Computed values

## CuNiRhZn (F-43m), (1 1 0) face, 4.1 Å film
hybrid DFT (HSE06) results
remark: doubtful: it includes the strain energy of another functional's geometry
E_surf: 1.1 J/m2